Simulation summary

At the B3LYP level, Ag₃AuCl₄ [P-43m] shows a calculated lowest direct bandgap of 2.045 eV.

At the DFT-PBE level, W₃MoO₁₂ [Pmm2] shows a lattice parameter a of 5.348 Å, a cell parameter along the b axis of 10.70 Å, a c lattice constant of 4.020 Å, a mass per unit volume of 6.059 g/cc, a mean nearest-neighbour (NN) spacing of 1.831 Å and a minimum first-shell coordination distance d_min of O of 1.717 Å.

At the DFT-PBEsol level, ReMoO₆ [P4mm] (using the WMoO₆ cell parameters) shows a bulk modulus B_0 of 125 GPa.

At the DFT-PBEsol level, In2GeSiO7 [Cm] (-0.75% uniaxial strain along [100]) shows an atomic volume of 12.4 Å3/atom.

At the optB88-vdW level, SrZn₂N₂ [P2/m] (-0.8% strain applied along the [100] axis) shows a density of electronic states g(E) within roughly 0.2 eV on either side of the Fermi level of 0.213 states/eV per atom, a strain energy of 0.290 meV atom⁻¹ and a uniaxial normal stress (compression negative) of -0.749 GPa.

According to PET-OMat-S (machine-learned potential), RuIrNi₂Si₈ [P4/mmm] (remark: without LO-TO splitting) has an ω_max(Γ) of 405 cm-1.

According to DFT-PBEsol, Ag₃NbS₄ [P-43m] has a directionally averaged hole effective mass (harmonic mean) of 0.708 m_e, an arithmetic mean of the Voigt and Reuss shear moduli of 14.63 GPa, a Young's modulus E in the Hill approximation of 37.72 GPa, an elastic stiffness c11 of 66.46 GPa and an elastic stiffness c12 of 11.55 GPa.

According to GLLB-SC, sphalerite zinc telluride has a calculated lowest direct bandgap of 2.107 eV. Experimentally, ZnTe (F-43m) has a band gap of 2.2 eV (sphalerite).